Simulation summary

[HSE06-D3(BJ)//r²SCAN+rVV10] Si(100) 2×1 with both atoms of every dimer bearing one Cl, etch step (*Si)2(*SiCl)Si• + IF5(g) → (*Si)2(*SiCl)SiF + IF4(g) (the dangling bond taking F from IF5), lateral cell area of 1.18 nm² (remark: this method missed its lab check on barriers; its electronic state is in doubt; semilocal DFT tends to lower or remove radicals' barriers): reverse barrier (from the adsorbed products) = 1.96 eV, overall barrier (largest rise from any state to a later one, desorption included) = 0.35 eV
[HSE06-D3(BJ)//r²SCAN+rVV10] α-AlF3(01-12) at its fivefold site, ligand transfer F* + Sn(acac)2 → acac* + SnF(acac), which hands acac to a top Al atom (originally bonded to 5 F), 1.92 nm² cell (remark: r2SCAN+rVV10 missed its lab check on barriers; a higher saddle may lie on the way; a lower path may exist; the saddle covers only a later part of the step; the saddle covers only part of the step; the saddle may be that of another motion): reverse barrier (from the adsorbed products) = 0.69 eV
[r²SCAN+rVV10] Si0.5Ge0.5(100)-(2×1), with one H on each dimer atom, etch step (*Ge)2(*GeH)SiF + HF(g) + H2O(g) → (*Ge)2SiF2 + *GeH2 + H2O(g) (HF breaking the Si-Ge dimer bond, with H2O as the proton's relay), at a site where one Si atom starts bonded to F at 1.61, Ge at 2.38, Ge at 2.39, Ge at 2.45 Å, 1.22 nm² cell (remark: this method missed its lab check on barriers; a higher saddle may lie on the way; a lower path may exist; one random arrangement of the alloy; the saddle covers only a later part of the step; the saddle covers only part of the step): reverse barrier (from the adsorbed products) = 1.64 eV
[HISS] near-interfacial V_O center in the Al2O3 (amorphous)/β-Ga2O3(-201) stack, 0.7 Å into the amorphous Al2O3 from interface 2, total charge +1, reaction: H in the O vacancy → the vacancy + H on a nearby anion (remark: one path at one site in one model; the products have a lower arrangement; not checked against measurements): reverse barrier = 0.00 eV, reaction energy (final less initial state) = 2.49 eV
[HSE06-D3(BJ)//r²SCAN+rVV10] clean GaN (10-10), reaction NH3(g) → NH2* + H* (dissociative adsorption; NH2 goes to the Ga atom and H to the N atom) at two bonded surface atoms (bare Ga and bare N), 1.32 nm² slab cell (remark: r2SCAN+rVV10 missed its lab check on barriers; a state may be no true minimum): reverse barrier = 1.20 eV
[r2SCAN] near-interface dangling-bond defect on a Si atom bonded to three C atoms, in SiO2 on the polar (0001)/(000-1) surfaces of 4H-SiC, 0.8 Å into the 4H-SiC from interface 1, the Si face, (0001), of 4H-SiC against SiO2, total charge 0, reaction: Si• + NH3 → Si-NH2 + H (remark: one path at one site in one model; an end point may not be fully relaxed; more than one step, with one saddle converged; not checked against measurements): reverse barrier = 0.40 eV
[r²SCAN+rVV10] β-phase Si3N4(0001) with mixed surface termination, 6.0 NH2 plus 6.0 NH per nm², etch step (*N)2SiF2 + NH3(g) → (*N)SiF2(NH2) + *NH (NH3 breaking the Si-N back bond; once the site has reacted with 1 HF; the site also has a dative bond to *NH2), lateral cell area of 1.50 nm² (remark: this method missed its lab check on barriers; other bonds change too): reverse barrier = 1.65 eV
[LC-ωPBE] an N dangling bond (backed by two Si and one Ga) near the interface of Si3N4 on the polar faces of GaN, 1.3 Å into the amorphous Si3N4 from interface 1, the Ga face, (0001), of GaN against Si3N4, total charge 0, reaction: N• + H2 → N-H + H (remark: one path at one site in one model; the H2 is bound to the site; the released atom ends up bonded, not free; a doubtful saddle; no saddle lies above both ends; not checked against measurements): reverse barrier = 0.72 eV
[HISS] near-interfacial V_O in an amorphous ZrO2/SiO2 bilayer, both layers amorphous, 2.0 Å into the amorphous ZrO2 from interface 1, total charge +1, reaction: H in the O vacancy → the vacancy + H on a nearby anion (remark: one path at one site in one model; the products have a lower arrangement; not checked against measurements): reverse barrier = 0.59 eV, reaction energy (final less initial state) = 2.42 eV
[HISS] near-interfacial V_O in an amorphous HfO2/In3GaZn2O8 bilayer, both layers amorphous, 0.5 Å into the amorphous In3GaZn2O8 from interface 1, total charge +1, reaction: H in the O vacancy → the vacancy + H on a nearby anion (remark: one path at one site in one model; the products have a lower arrangement; not checked against measurements): reverse barrier = 1.40 eV, reaction energy (final less initial state) = 0.16 eV
[RPBE//r²SCAN+rVV10] hydroxylated anatase TiO2 (001) surface, 4.7 terminal OH nm⁻², etch step *Ti + *OH + HBr(g) → *Ti-Br + H2O(g) (HBr turning OH into H2O), lateral cell area of 1.28 nm² (remark: not checked against measurements; a barrierless path may exist; a higher saddle may lie on the way; the saddle covers only a later part of the step; the saddle covers only part of the step): reverse barrier (from the adsorbed products) = 0.23 eV
[r2SCAN] Si dangling-bond defect of the N_2O≡Si type near the interface of Si2N2O on Si(001), 3.4 Å into the amorphous Si2N2O from interface 2, total charge 0, reaction: Si• + H2O → Si-OH + H (remark: one path at one site in one model; the bonds that change differ from those named; the released atom ends up bonded, not free; not checked against measurements): reverse barrier = 1.81 eV
[rev-vdW-DF2//r²SCAN+rVV10] pristine tetragonal SrTiO3(001) with SrO termination, etch step *Sr + *OH + HF(g) → *Sr-F + H2O(g) (HF turning OH into H2O, with its F going to Sr; once the site has reacted with 1 HF), lateral cell area of 1.21 nm² (remark: not checked against measurements; a higher saddle may lie on the way; a lower path may exist; the saddle covers only a later part of the step; the saddle covers only part of the step): reverse barrier (from the adsorbed products) = 0.34 eV
[rev-vdW-DF2//r²SCAN+rVV10] YF3 (010) surface, ligand transfer F* + SiCl2(CH3)2 → Cl* + SiFCl(CH3)2, which hands Cl to a top Y atom (originally bonded to 8 F), lateral cell area of 1.66 nm² (remark: r2SCAN+rVV10 missed its lab check on barriers; a higher saddle may lie on the way; the saddle covers only a later part of the step; the saddle covers only part of the step): reverse barrier (from the adsorbed products) = 0.98 eV
[r2SCAN] near-interfacial V_O in an amorphous Al2O3/InGaZnO4 bilayer, both layers amorphous, 2.4 Å into the amorphous InGaZnO4 from interface 1, total charge +2, reaction: H in the O vacancy + H on a nearby anion → the vacancy + H2 (remark: one path at one site in one model; not checked against measurements): reverse barrier = 0.20 eV
[r²SCAN+rVV10] clean wurtzite ZnO(10-10) surface, ligand transfer O* + Hhfac → O-H* + hfac*, which hands hfac to a top Zn atom (originally bonded to 3 O), lateral cell area of 1.34 nm² (remark: not checked against measurements; a higher saddle may lie on the way; a lower path may exist; the saddle covers only a later part of the step; the saddle covers only part of the step; the saddle may be that of another motion): reverse barrier = 0.23 eV